Calculated properties

orthorhombic Ti<sub>3</sub>Bi<sub>4</sub>O<sub>12</sub> in Aea2, hole transport; r2SCAN + SOC (remark: The holes are so heavy that they may hop rather than move in bands, which the calculation assumes); Seebeck coefficient at 300 K (doping 1e+18 per cm³): 759 μV/K; Seebeck coefficient at 300 K (doping 1e+19 per cm³): 561 μV/K; Seebeck coefficient at 300 K (doping 1e+20 per cm³): 362 μV/K; Seebeck coefficient at 300 K (doping 1e+21 per cm³): 162 μV/K
Pt<sub>3</sub>NaO<sub>4</sub> in Pm-3n, electrons as charge carriers; r2SCAN + SOC (remark: The undoped crystal's own electrons and holes change the coefficient by 10 μV/K or more up to 10²¹ per cm³ at 300 K, up to 10²¹ at 600 K and up to 10²¹ at 900 K, and the second set's often at heavier doping and lower temperature too. Those values, of which some even have their sign reversed, hang on the overlap, and on giving electrons and holes the same relaxation time. r2SCAN can close a real gap); Seebeck coefficient at 300 K (doping 1e+18 per cm³): 4 μV/K; Seebeck coefficient at 300 K (doping 1e+19 per cm³): 4 μV/K; Seebeck coefficient at 300 K (doping 1e+20 per cm³): 5 μV/K; Seebeck coefficient at 300 K (doping 1e+21 per cm³): 7 μV/K
CdC<sub>4</sub>N<sub>2</sub>H<sub>4</sub>Cl<sub>2</sub> in C2/m, hole transport; r2SCAN + SOC; Seebeck coefficient at 300 K (doping 1e+18 per cm³): 637 μV/K; Seebeck coefficient at 300 K (doping 1e+19 per cm³): 440 μV/K; Seebeck coefficient at 300 K (doping 1e+20 per cm³): 248 μV/K; Seebeck coefficient at 300 K (doping 1e+21 per cm³): 106 μV/K
CuC<sub>3</sub>N<sub>3</sub>H<sub>4</sub>Br in P-1, electrons as charge carriers; r2SCAN + SOC; Seebeck coefficient at 300 K (doping 1e+18 per cm³): -718 μV/K; Seebeck coefficient at 300 K (doping 1e+19 per cm³): -520 μV/K; Seebeck coefficient at 300 K (doping 1e+20 per cm³): -323 μV/K; Seebeck coefficient at 300 K (doping 1e+21 per cm³): -136 μV/K